Calculated properties

Formula	Space group	Case	Method	Remark	Result
Al5In2(11-20) surface	R-3m	4.6 Å thick film	optB88-vdW	-	workfunction 4.1 eV
VLu2AsO8	I-4m2	-	LDA+U	doubtful	hole conductivity effective mass (directional harmonic mean) 5.524 m_0
Mo2MnMgN4	P-3m1	Cd(Mg) center, 1 out of 4	AM05	-	electronic DOS in a window of about ±0.4 eV centered on the Fermi energy 0.303 states/eV per atom; electron spin polarization in an energy window around E_F 1.70 %; total magnetization of the cell 7.629 μB; maximum local spin moment 1.875 μB
GaScY2N4(11-20) surface	R3m	8.2 Å thick film	HSE06	-	theoretical smallest direct gap 1.673 eV